Compound, Space group, System, Method, K-O bond length (3 nearest O atoms) [angstrom], Longitudinal force constant Φ_L(K–O) for the 3 O atoms nearest to K [eV/Å²], 4th shortest K–O interatomic distance [angstrom], K–O stretching force constant for the 4th nearest O atom [eV/Å²]
wurtzite ZnO, P63mc, "K on Zn's site, charge -1", DFT-r2SCAN, 2.41, 4.3, 2.46, 3.6